According to r²SCAN + T-matrix and Boltzmann transport, a Cr atom occupying a Zn lattice site in Ga1 In1 O4 Zn1 (space group R3m) (ordered cell, 1 × 10²⁰ defects per cm³, each with charge +2 and 2 unpaired electrons, no phonon scattering by free carriers) (remark: this method missed its lab check on dopants that give free carriers; the defect's scattering is probably a little low; leaves out scattering by the defect's spin or reorientation; the real, disordered material conducts heat much less well) has a mean defect scattering rate of 0.5 THz phonons of 0.022 ns⁻¹, a mean defect scattering rate of 1 THz phonons of 0.38 ns⁻¹, a mean defect scattering rate of 1.5 THz phonons of 2.6 ns⁻¹, a mean defect scattering rate of 2 THz phonons of 18 ns⁻¹, a mean defect scattering rate of 3 THz phonons of 47 ns⁻¹ and a mean defect scattering rate of 4 THz phonons of 61 ns⁻¹. At the transition-state theory on rev-vdW-DF2//r²SCAN+rVV10 level, MoO2Cl2 adsorbed on a full inhibitor layer of 1,2,4-triazole (bound by triazole + OH* → C2H2N3* + H2O; 3.4 per nm²), less one molecule per cell, on a-SiO2 (4.1 OH/nm²) (simulation cell cross-section 1.45 nm²) (remark: not checked against measurements; one patch of a glass that a learned potential made; the slab has a lower form; with estimated vibrations) shows an Arrhenius parameter E_a of molecular desorption at 400 °C of 0.91 eV, a common logarithm of k_des in s⁻¹ for the molecularly adsorbed species leaving intact at 250 °C of 8.8, a common logarithm of k_des in s⁻¹ for the molecularly adsorbed species leaving intact at 400 °C of 10.7 and a common logarithm of k_des in s⁻¹ for the molecularly adsorbed species leaving intact at 550 °C of 11.9. According to r²SCAN with HSE06 band edges, a Bi atom occupying a Hf lattice site in monoclinic HfO2 (μ_i = μ_i(pure element) for every species) (remark: not checked against measurements) has a formation energy for E_F in the middle of the band gap of 8.35 eV and an equilibrium charge state for a mid-gap Fermi level of -1 e. According to r²SCAN on HSE06 geometries, a substitutional As dopant next to a substitutional Pt dopant in Si-I (charge 0, spin 1/2, about Cs symmetry, nucleus: Si with 3 Si at 2.34 to 2.36 Å and 1 As at 2.38 Å, 3.88 Å from the atom with the most spin, mean of 2 alike) has a spin density integrated over the atom's Voronoi cell of 0.018 electrons.